First-principles data

the aqueous cleavage of the Si-O bond of Si(OH)3-OC2H5 (a cluster model of deposited SiO2) by acid hydrolysis with H3O⁺ (3 further explicit waters, etchant at 1 mol/L, associative path) was studied in ωB97M-V/SMD//B3LYP-D4 (remark: this method missed its lab check; probably too high, as the hydronium must stay beside the bond), where its electronic energy of the reactant complex relative to the separated reactants equals -45.7 kJ/mol, its electronic energy of the first transition state relative to the separated reactants (Si-O forms and H transfer) equals -0.4 kJ/mol, its electronic energy of the intermediate relative to the separated reactants (adduct) equals -15.2 kJ/mol, its electronic energy of the second transition state relative to the separated reactants (Si-O breaks and H transfer) equals -4.7 kJ/mol and its electronic energy of the product complex relative to the separated reactants equals -48.3 kJ/mol.
HF attack on a Ge(OH)$_2$F-SiH$_3$ cluster representing SiGe with Ge–Si bond rupture in aqueous medium (plus 3 explicit H2O, etchant conc. 1 M, proceeding associatively) was studied in ωB97M-V/SMD//B3LYP-D4 (remark: this method missed its lab check), where its electronic energy of the reactant complex relative to the separated reactants equals -31.2 kJ/mol, its electronic energy of the first transition state relative to the separated reactants (Ge-F forms and 2 H transfers) equals -27.6 kJ/mol, its electronic energy of the intermediate relative to the separated reactants (adduct) equals -46.4 kJ/mol, its electronic energy of the second transition state relative to the separated reactants (Ge-Si breaks and H transfer) equals 138.4 kJ/mol and its electronic energy of the product complex relative to the separated reactants equals -49.2 kJ/mol.